First-principles data

[rev-vdW-DF2] single Ti atom adsorbed on TiN(111) with a complete O overlayer at the bulk-continuation N sites (remark: the same calculation in r2SCAN+rVV10 missed its lab check on metal adatoms; an idealized termination): atomic adsorption energy with respect to the isolated atom (negative means binding) = -5.959 eV
[r2SCAN+rVV10] phosphosilicate glass with one P to eight Si (modelled as Si32P4O74), one CH4 molecule, at one cell's bottleneck, centred 2.08 Å from the nearest atom of the undisturbed glass, closest contact H to O 2.08 Å (remark: the glass is a bond-switching model): length of the diffusive jump over the energy barrier = 7.6 Å, net displacement of the most displaced host atom in the barrier-crossing event = 0.1 Å, hopping barrier for that one jump from its shallower minimum, using coarser settings = 1.40 eV, ΔE‡ for that one hop from the deeper to the shallower site (coarser settings) = 1.54 eV
[r2SCAN] interstitial hydrogen in amorphous gallium zinc oxide (Ga:Zn = 2:1), charge -1, H coordinated by 2 Ga (1.69 Å, 1.76 Å), nearest-neighbour O of H at 2.45 Å (remark: a learned potential made the glass; this method's wavenumbers just missed their lab check): highest harmonic wavenumber of H = 1508 1/cm, Bader charge of H = -0.46 e
[LDA] perovskite SrTiO₃ with 3 Sr replaced by Ba in a supercell of 4 formula units, lowest arrangement found, (001) film at +2% biaxial strain, space group Pmm2, pseudocubic axes a ≤ b (remark: not checked against measurements; for one orientation of the dopants): lattice parameter a = 4.003 Å, unit cell parameter b = 4.003 Å, lattice parameter c = 3.863 Å, V_f.u. = 61.91 Å3, mean metal–anion–metal bridging angle between octahedra = 172.1 degrees
[PBEsol on HSE06 geometries] α-quartz SiO₂ in P3₂21, No. 154, nearest-neighbor C_O–Cuᵢ pair, charge +1, spin 1, about C1 symmetry, nucleus: Cu with 1 C at 1.90 Å and 3 O at 2.05 to 2.11 Å, part of the defect, 1.9 Å from the atom with the most spin (remark: transition-metal guests' couplings missed their lab check; the ground state is unsure; much of the isotropic part may be the PAW potential's error; the orbital term is left out, and may be large): isotropic hyperfine coupling constant a_iso for ⁶³Cu = 336 MHz
[r2SCAN with a full core hole] low-density a-InGaZnO₄ (ρ = 4.75 g/cm³), O atom (neighbours Ga at 1.86 Å (which has 4 O), Ga at 1.88 Å (4 O), In at 2.16 Å (5 O)), quenched, defect-free, sample ID 2, 1 eV broadening applied, energy calibrant: measured ZnO peak (remark: such values missed their lab check; a learned potential made the glass): O K-edge absorption onset at a cross section of 0.25 Mb = 532.65 eV, center of gravity of the O K-edge absorption from 528 to 548 eV = 538.45 eV, energy of the 1st of 2 peaks in the oxygen K-edge X-ray absorption spectrum = 535.0 eV, O K-edge absorption peak energy (2nd of 2 peaks) = 538.8 eV
[PBEsol] alpha-Ti in P63/mmc, Ge migration by the vacancy mechanism, path: the lowest for long-range travel within one plane, on Ti's site, paired with a vacancy of Ti (remark: a rival form or path lies close; this method missed its lab check): activation volume for migration (positive when the barrier increases with pressure) = 2.8 Å3, ∂E_m/∂ε_biax in the (001) plane, tensile strain positive = -78 meV/%, lowest (signed) strain coefficient of the migration energy among orientations, under uniaxial tension along [100] = -63 meV/%, (∂E_m/∂ε)_max over orientations, uniaxial stress along [100], tension positive = 58 meV/%
[ωB97M-V//r2SCAN+rVV10] amorphous TiO2 with 4.1 OH per nm², tricarbonyl(trimethylenemethane)ruthenium adsorbed on a full inhibitor layer of acetic acid (bound by AcOH + OH* → C2H3O2* + H2O; 4.1 per nm²), 1.46 nm² cell (remark: not checked against measurements; one patch of a glass that a learned potential made): energy of molecular adsorption, with negative values meaning bound = -0.85 eV